First-principles data

Crystal & Space group & System & Functional & Remark & Result & measured \\
\hline
triclinic Rh4Pd20Te15 & P1 & non-spin-polarized & r²SCAN & - & mass density 8.86 g/cm³; cohesive energy per atom 3.84 eV/atom; density of states at the Fermi level 0.437 per eV per atom & - \\
monoclinic Zn13Mg10Cu2Te24 & Pm & - & DD-r2SCANH with spin-orbit coupling & - & E_g^dir − E_g (DD-r2SCANH) 0.00 eV & - \\
trigonal GaSiCN(20-21) & P3m1 & - & r²SCAN & may be polar & surface energy γ 2.98 J/m^2 & - \\
cubic CaH2 & Fm-3m & - & r²SCAN & - & formation enthalpy -0.65 eV/atom & CaH2 (Pnma): formation enthalpy = -181.5 kJ/mol (single crystal, 298 K) \\